According to HSE06, UGeO4 (space group I41/a) has a magnetic moment of 0.33 μB/atom.

According to r2SCAN, an iridium-for-cobalt substitution in MoCoGa (space group F-43m) (site fraction 1/8) has a lattice constant a of 5.625 Å, a mean distance from the doped site to its 8 nearest neighbours of 2.516 Å and a change in volume per atom of 2.377 %.

At the HISS level, Au5Ag2In3 (space group C2/c) shows a theoretical band gap of 0.00 eV.

At the HSE06 level, a neutral oxygen vacancy (site 7 of 7) in Na2S2O7 (space group P-1) (44 atoms per supercell) shows a theoretical widest gap near the Fermi level of 6.336 eV and a theoretical gap between filled and empty levels of 6.336 eV.

At the r2SCAN+rVV10 level, a vanadium-for-molybdenum substitution in NbMoAlC (space group P63mc) (site fraction 1/8) shows a density of states within about 0.4 eV of the Fermi level of 0.424 states/eV per atom.

At the HISS level, a two-dimensional (2D) nanosheet of MgGa2Te4 (space group R-3m) (2-layer) shows an electron affinity of 4.05 eV.

At the PBEsol level, a (100)-oriented SrPdAl3 surface (space group I4mm) (thickness t = 10.8 Å) (remark: doubtful) shows a density of states within about 0.2 eV of the Fermi level of 0.543 states/eV per atom.

According to r2SCAN, Ca2AlBiO6 (space group P21/c) has a formation energy of -2.51 eV/atom.

According to HSE12, a film, in (100) orientation, of Rb2NiH4 (approximately 9 Å thick, indexed in the ordered unit cell, with F on the outermost H sites) has an ionization potential of 5.77 eV.

At the r2SCAN level, GaSn2As (space group I-42d) shows a density of states within about 0.4 eV of the Fermi level of 0.052 states/eV per atom, a shear modulus (Hill average) of 29.98 GPa, a Young's modulus (Hill average) of 75.16 GPa, an elastic constant C11 of 78.09 GPa, an elastic constant C12 of 37.89 GPa and an elastic constant C13 of 36.54 GPa.

According to PBEsol, MgZnSnO4 (space group Imma) (remark: doubtful) has a hole mass (harmonic mean over directions) of 1.551 m_e.

According to PBEsol, Sc3FeC3 (space group Cmcm) has a density of states within about 0.4 eV of the Fermi level of 0.615 states/eV per atom, a spin polarisation near the Fermi level of 0.32 % and a largest spin moment on one atom of 0.275 μB.

At the r2SCAN0 level, Te substituting for Zn in LiNbO3-type ZnGeO3 (space group R3c) (1 in 8) shows a theoretical widest gap near the Fermi level of 3.062 eV and a theoretical gap between filled and empty levels of 3.062 eV.

At the r2SCAN level, Ga substituting for Al in TiAlN2 (space group I-42d) (1 in 8) shows a substitution energy of 2.05 eV.

According to r2SCAN+rVV10, GeBi2Se4 (space group Cm) has a hole mass (harmonic mean over directions) of 0.463 m_e.

At the LDA level, NaLiBe2Sb2 (space group P4mm) (remark: doubtful: it includes the strain energy of another functional's geometry) shows an energy of mixing from NaBeSb and LiBeSb in the P4/nmm structure of 21.54 meV/atom.